trigonal Fe2TeI3 [P3m1]
functional: HSE
magnetic moment per atom: 0.0 μB/atom

hexagonal barium monoferrite (BaFe2O4) [P63]
functional: r²SCAN
magnetic moment per atom: 0.0 μB/atom

tetragonal TiNb2Fe4Al [P4/mmm]
functional: GGA-PBEsol
remark: the magnetic order is undecided
magnetic moment per atom: 0.0 μB/atom

P2S7 [P21/c]
functional: r²SCAN+rVV10
magnetic moment per atom: 0.0 μB/atom

rhombohedral potassium ferrite (KFeO2) [R3]
functional: HSE
magnetic moment per atom: 0.0 μB/atom

hexagonal InMo2N3 [P-6m2]
functional: r²SCAN+rVV10
magnetic moment per atom: 0.0 μB/atom

orthorhombic CaSc5Ni3P3S3 [Cmc21]
functional: r²SCAN
magnetic moment per atom: 0.0 μB/atom

Fe2ZnAl3 [I4122]
functional: r²SCAN
magnetic moment per atom: 0.0 μB/atom